Computed values

RPBE predicts that a tetragonal Mg2RhIn5(001) slab in P4/mmm, No. 123 (remark: relaxed again to a volume 8% larger than its try's) has an adsorption energy of H by RPBE of 0.76 eV, an adsorption energy of OH by RPBE of 0.36 eV and an adsorption energy of H less that of OH by RPBE of 0.40 eV.